Simulation summary

Formula & Space group & Theory & Result \\
\hline
Ba2O6TiZr & #25 & r2SCAN meta-GGA & largest Ba–ligand distance in the first coordination shell 3.005 angstrom \\
GaIn2Sb3 & #156 & GGA-PBE & cell volume per atom 34.0 Å³/atom \\